Computed values

At the r2SCAN level, interstitial H in AlTaN2 (space group P63/mmc) shows an interstitial hydrogen binding energy of -2.23 eV, a relaxation volume of one H interstitial of 3.8 Å^3 and a M_tot(host cell + one H atom) − M_tot(host cell) of 0.00 Bohr magnetons. According to r2SCAN, interstitial H in La3Pd2 (space group R-3) has an interstitial hydrogen binding energy of 0.94 eV, a relaxation volume of one H interstitial of 1.3 Å^3 and a M_tot(host cell + one H atom) − M_tot(host cell) of 0.00 Bohr magnetons. At the r2SCAN level, interstitial H in NbMo3B5 (space group I41/amd) shows an interstitial hydrogen binding energy of -1.20 eV, a relaxation volume of one H interstitial of 3.0 Å^3 and a M_tot(host cell + one H atom) − M_tot(host cell) of 0.00 Bohr magnetons. According to r2SCAN, the hydrogen interstitial in Be2GaN5Si2 (space group P21, #4) has an interstitial hydrogen binding energy of -3.33 eV, a relaxation volume of one H interstitial of 2.5 Å^3 and a M_tot(host cell + one H atom) − M_tot(host cell) of 1 Bohr magnetons. According to r2SCAN, the hydrogen interstitial in GeNi3Pt3Si2 (space group P-62m, #189) has an interstitial hydrogen binding energy of -0.80 eV, a relaxation volume of one H interstitial of 3.8 Å^3 and a M_tot(host cell + one H atom) − M_tot(host cell) of 0.00 Bohr magnetons. At the r2SCAN level, interstitial H in r-BN (space group R3m) shows an interstitial hydrogen binding energy of -2.47 eV, a relaxation volume of one H interstitial of 13.6 Å^3 and a M_tot(host cell + one H atom) − M_tot(host cell) of 1 Bohr magnetons. At the r2SCAN level, the hydrogen interstitial in manganese iron germanide (Mn9Fe11Ge12) (space group P-62m, #189) shows an interstitial hydrogen binding energy of -0.14 eV and a M_tot(host cell + one H atom) − M_tot(host cell) of -1.1 Bohr magnetons. At the r2SCAN level, interstitial H in Sc2Mg7 (space group R3m) (remark: in a cell of 18 atoms) shows an interstitial hydrogen binding energy of 1.04 eV and a relaxation volume of one H interstitial of 0.6 Å^3. According to r2SCAN, the hydrogen interstitial in Er-Sc-Ni compound ErScNi (space group Pmc21, #26) (remark: 4f moments left out) has an interstitial hydrogen binding energy of 0.88 eV, a relaxation volume of one H interstitial of 1.5 Å^3 and a M_tot(host cell + one H atom) − M_tot(host cell) of 0.00 Bohr magnetons. According to r2SCAN, the hydrogen interstitial in zirconium titanium nitride (ZrTi35N42) (space group P1, #1) has an interstitial hydrogen binding energy of 1.26 eV, a relaxation volume of one H interstitial of -0.9 Å^3 and a M_tot(host cell + one H atom) − M_tot(host cell) of 0.00 Bohr magnetons. According to r2SCAN, the hydrogen interstitial in beryllium molybdenum nitride (BeMoN2) (space group P63mc, #186) (remark: may include the filling of a band) has an interstitial hydrogen binding energy of -2.31 eV. According to r2SCAN, the hydrogen interstitial in scandium zirconium arsenide (Sc7ZrAs8) (space group Fm-3m, #225) has an interstitial hydrogen binding energy of -1.17 eV, a relaxation volume of one H interstitial of 3.0 Å^3 and a M_tot(host cell + one H atom) − M_tot(host cell) of 0.00 Bohr magnetons. According to r2SCAN, the hydrogen interstitial in Nb-Ru compound Nb3Ru (space group Fm-3m, #225) (remark: in a cell of 16 atoms) has an interstitial hydrogen binding energy of -0.03 eV and a relaxation volume of one H interstitial of 3.2 Å^3. According to r2SCAN, the hydrogen interstitial in calcium gallium nitride (CaGa2N2) (space group R-3m, #166) (remark: may include the filling of a band) has an interstitial hydrogen binding energy of -1.83 eV. According to r2SCAN, the hydrogen interstitial in Nd-Er-Pt compound Nd5Er9Pt6 (space group Cm, #8) (remark: 4f moments left out) has an interstitial hydrogen binding energy of 1.02 eV, a relaxation volume of one H interstitial of 2.2 Å^3 and a M_tot(host cell + one H atom) − M_tot(host cell) of -1.34 Bohr magnetons. According to r2SCAN, the hydrogen interstitial in Pd-Ga-Al compound Pd2Ga2Al (space group P-3m1, #164) has an interstitial hydrogen binding energy of -0.84 eV, a relaxation volume of one H interstitial of 3.4 Å^3 and a M_tot(host cell + one H atom) − M_tot(host cell) of 0.00 Bohr magnetons. At the r2SCAN level, the hydrogen interstitial in tetragonal dichromium boride shows an interstitial hydrogen binding energy of -0.25 eV, a relaxation volume of one H interstitial of 2.3 Å^3 and a M_tot(host cell + one H atom) − M_tot(host cell) of 0.00 Bohr magnetons. According to r2SCAN, the hydrogen interstitial in magnesium manganese chromium telluride (MgMnCr5Te8) (space group C2/m, #12) has an interstitial hydrogen binding energy of -0.95 eV, a relaxation volume of one H interstitial of 8.1 Å^3 and a M_tot(host cell + one H atom) − M_tot(host cell) of -1 Bohr magnetons. At the r2SCAN level, the hydrogen interstitial in Fe-Co-Sn compound Fe2CoSn3 (space group Cmmm, #65) shows an interstitial hydrogen binding energy of 0.09 eV, a relaxation volume of one H interstitial of 0.0 Å^3, a M_tot(host cell + one H atom) − M_tot(host cell) of -0.43 Bohr magnetons and a net magnetic moment reduction caused by one added H atom of 0.43 Bohr magnetons. At the r2SCAN level, the hydrogen interstitial in Y-Co-Ga compound YCo2Ga (space group Pmma, #51) shows an interstitial hydrogen binding energy of 0.19 eV, a relaxation volume of one H interstitial of 3.4 Å^3, a M_tot(host cell + one H atom) − M_tot(host cell) of 1.56 Bohr magnetons and a net magnetic moment reduction caused by one added H atom of -1.56 Bohr magnetons. At the r2SCAN level, the hydrogen interstitial in samarium dysprosium aluminum oxide (SmDyAl2O6) (space group Pmn21, #31) (remark: 4f moments left out) shows an interstitial hydrogen binding energy of -3.49 eV, a relaxation volume of one H interstitial of 4.0 Å^3 and a M_tot(host cell + one H atom) − M_tot(host cell) of 1 Bohr magnetons. At the r²SCAN+rVV10 level, the hydrogen interstitial in manganese telluride (MnTe) (space group F-43m, #216) shows an interstitial hydrogen binding energy of -0.64 eV, a relaxation volume of one H interstitial of -10.9 Å^3 and a M_tot(host cell + one H atom) − M_tot(host cell) of 1 Bohr magnetons. According to r2SCAN, the hydrogen interstitial in La-Pd-Bi compound LaPd15Bi4 (space group P4/mmm, #123) has an interstitial hydrogen binding energy of 0.09 eV, a relaxation volume of one H interstitial of 3.2 Å^3 and a M_tot(host cell + one H atom) − M_tot(host cell) of 0.00 Bohr magnetons. According to r2SCAN, interstitial H in Lu21In6HfN28 (space group R-3) has an interstitial hydrogen binding energy of -1.12 eV, a relaxation volume of one H interstitial of 4.0 Å^3 and a M_tot(host cell + one H atom) − M_tot(host cell) of 0.00 Bohr magnetons. According to r2SCAN, the hydrogen interstitial in Fe-Pt compound FePt8 (space group I4/mmm, #139) has an interstitial hydrogen binding energy of -0.55 eV, a relaxation volume of one H interstitial of 4.1 Å^3, a M_tot(host cell + one H atom) − M_tot(host cell) of -0.02 Bohr magnetons and a net magnetic moment reduction caused by one added H atom of 0.02 Bohr magnetons. At the r²SCAN+U level, the hydrogen interstitial in magnesium manganese oxide (Mg9MnO10) (space group Cmmm, #65) shows an interstitial hydrogen binding energy of -3.25 eV, a relaxation volume of one H interstitial of 4.1 Å^3 and a M_tot(host cell + one H atom) − M_tot(host cell) of 1 Bohr magnetons. According to r2SCAN, the hydrogen interstitial in purple gold (AuAl2) has an interstitial hydrogen binding energy of -0.98 eV, a relaxation volume of one H interstitial of 4.9 Å^3 and a M_tot(host cell + one H atom) − M_tot(host cell) of 0.00 Bohr magnetons. At the r2SCAN level, the hydrogen interstitial in La-Ni-In compound LaNi2In2 (space group C2/m, #12) (remark: in a cell of 10 atoms) shows an interstitial hydrogen binding energy of 0.14 eV and a relaxation volume of one H interstitial of 3.1 Å^3. At the r2SCAN level, the hydrogen interstitial in Hf-Pt-In compound Hf4Pt2In5 (space group P2/m, #10) shows an interstitial hydrogen binding energy of 0.07 eV, a relaxation volume of one H interstitial of 3.2 Å^3 and a M_tot(host cell + one H atom) − M_tot(host cell) of 0.00 Bohr magnetons. At the r2SCAN level, the hydrogen interstitial in Lu-Y-Mg compound LuY12Mg45 (space group R3m, #160) shows an interstitial hydrogen binding energy of 1.17 eV, a relaxation volume of one H interstitial of 0.2 Å^3 and a M_tot(host cell + one H atom) − M_tot(host cell) of 0.00 Bohr magnetons. At the r2SCAN level, interstitial H in Ti4VN5 (space group Immm) shows an interstitial hydrogen binding energy of -2.17 eV, a relaxation volume of one H interstitial of 4.0 Å^3 and a M_tot(host cell + one H atom) − M_tot(host cell) of 0.01 Bohr magnetons. At the r²SCAN+U level, the hydrogen interstitial in orthorhombic terbium chromite (remark: 4f moments left out) shows an interstitial hydrogen binding energy of -2.41 eV, a relaxation volume of one H interstitial of 9.2 Å^3 and a M_tot(host cell + one H atom) − M_tot(host cell) of 1 Bohr magnetons.